DFT results

| compound | symmetry | case | theory | remark | result |
|---|---|---|---|---|---|
| SiO2 | - | recoiling Si atom, α-quartz structure, bonded to 4 O, 180-atom cell at 0 K, kicked about 3° off [11-20], 56° from pointing at a bonded neighbour, on a line that passes 0.3 Å from the Si atom 4.9 Å ahead | r2SCAN molecular dynamics | this method missed its lab check in oxides | minimum recoil energy to leave any persistent lattice defect 34.2 eV |
| InP (indium phosphide) | F$\bar{4}$3m | primary knock-on phosphorus atom, [-0.08 -1 -0.75] knock-on in a 144-atom cell at 0 K, 4-fold coordinated by In, launched 33° from the vector to a bonded neighbour, initial line of flight passing 0.7 Å from the P atom 4.1 Å ahead | r2SCAN molecular dynamics | not checked against measurements; may depend on what counts as a vacant site | displacement threshold energy E$_d$ for creating a Frenkel pair of any atom 16.4 eV |
| BN (boron nitride) | F$\bar{4}$3m | primary knock-on boron atom, primary knock-on atom with 4 bonds to nitrogen, 0 K simulation cell of 184 atoms, launched roughly 3° off [$\bar{1}$$\bar{1}$$\bar{1}$] and 68° from head-on toward a bonded neighbor, launch line passing 0.2 Å from the nitrogen atom 4.7 Å ahead | RPBE molecular dynamics | not checked against measurements | minimum recoil energy to leave any persistent lattice defect 53.8 eV |